DFT results

As measured, SrMg2 (MgZn2 type (C14), P63/mmc) has a formation enthalpy of -21.3 kJ/mol (298 K). SrMg2 (space group Cmcm) was studied in PET-OMAD-S (machine-learned potential), where its heat of formation equals -0.03 eV/atom. Within PBE+U, orthorhombic Gd2NdAl12 (space group Immm) is found to have a heat of formation of -0.26 eV/atom. trigonal Sn3S4Se2 (space group P-3m1) (P-3m1 order with 33% unlike pairs) was studied in DFT-LDA (remark: doubtful: it includes the strain energy of another functional's geometry), where its heat of formation equals -0.49 eV/atom. Within DFT-LDA, rhombohedral B2NAs (space group R3m) is found to have a heat of formation of -0.17 eV/atom. Within r2SCAN meta-GGA, hexagonal AuGaSe2 (space group P-6m2) (remark: doubtful: it includes the strain energy of another functional's geometry) is found to have a heat of formation of -0.02 eV/atom. Within PET-MAD-S 1.6 (machine-learned potential), A15 Nb3Rh is found to have a heat of formation of -0.31 eV/atom. Within r2SCAN meta-GGA, monoclinic CoAu2CuSn4 (space group P2/m) is found to have a heat of formation of -0.06 eV/atom. hexagonal Nb4VN5 (space group P-6m2) was studied in DFT (PBE) (remark: doubtful: it includes the strain energy of another functional's geometry), where its heat of formation equals -1.32 eV/atom. LiAuCl2 (space group P4/mmm) was studied in DFT (PBE), where its heat of formation equals -0.61 eV/atom. orthorhombic CdCrO3 (space group Pnma) was studied in PBE+U, where its heat of formation equals -1.75 eV/atom. TiWO5 (space group Pmm2) was studied in DFT-LDA (remark: doubtful: it includes the strain energy of another functional's geometry), where its heat of formation equals -2.73 eV/atom. monoclinic SnSiGe2 (space group Cm) was studied in BLYP (remark: doubtful: it includes the strain energy of another functional's geometry), where its heat of formation equals 0.14 eV/atom. Within PBE+U, hexagonal Rb3MgFe2F9 (space group P63/mmc) is found to have a heat of formation of -3.03 eV/atom. tetragonal HfTiC2 (space group P4/mmm) was studied in DFT (PBE), where its heat of formation equals -0.89 eV/atom. Within vdW-DF, SrPt3O6 (space group Cmmm) is found to have a heat of formation of -1.20 eV/atom. tetragonal MoSiC2 (space group P-4m2) was studied in LAK (remark: doubtful: it includes the strain energy of another functional's geometry), where its heat of formation equals 0.44 eV/atom.